First-principles data

formula; case; theory; remark; result
amorphous SiO₂ bearing 4.1 OH per nm², with adsorbed BCl₃; molecular adsorbate, areal density 0.69 nm⁻²; r2SCAN+rVV10; "one small patch, and a learned potential made the glass; the surface is metastable, as it has a lower form"; "surface distortion energy 0.67 eV; E(adsorbate in adsorbed geometry) − E(relaxed free adsorbate) 1.33 eV; E_int between the deformed adsorbate and surface -2.84 eV; ΔEc,nl on adsorption (nonlocal dispersion term) -0.22 eV; ZPE change on adsorption 0.03 eV; highest harmonic vibrational frequency of the adsorbate 913 cm⁻¹"
EtNH2 adsorbed on Si(100)-(2×1), with one H on each dimer atom; molecular adsorbate, areal density 0.85 nm⁻²; r2SCAN+rVV10; -; "surface distortion energy 0.02 eV; E(adsorbate in adsorbed geometry) − E(relaxed free adsorbate) 0.00 eV; E_int between the deformed adsorbate and surface -0.34 eV; ΔEc,nl on adsorption (nonlocal dispersion term) -0.20 eV"
hydroxylated monoclinic HfO₂(1̄11) with 2.3 terminal OH, 2.3 bridging OH and 2.3 H₂O per nm², with SiCl₄ adsorbed; molecular adsorbate, areal density 0.76 nm⁻²; r2SCAN+rVV10; "at best metastable, as a reacted form is lower in r2SCAN+rVV10; a bond of the surface opens"; "surface distortion energy 2.78 eV; E(adsorbate in adsorbed geometry) − E(relaxed free adsorbate) 4.09 eV; E_int between the deformed adsorbate and surface -8.34 eV; ΔEc,nl on adsorption (nonlocal dispersion term) -0.64 eV; ZPE change on adsorption 0.03 eV; highest harmonic vibrational frequency of the adsorbate 663 cm⁻¹"
MeOH adsorbed on amorphous Al2O3 with 7.2 F per nm²; coverage 0.90 per nm², intact; r2SCAN+rVV10; "one small patch, and a learned potential made the glass; the surface is metastable, as it has a lower form"; "surface distortion energy 0.39 eV; E(adsorbate in adsorbed geometry) − E(relaxed free adsorbate) 0.05 eV; E_int between the deformed adsorbate and surface -2.02 eV; ΔEc,nl on adsorption (nonlocal dispersion term) -0.16 eV; ZPE change on adsorption 0.09 eV; highest harmonic vibrational frequency of the adsorbate 3782 cm⁻¹"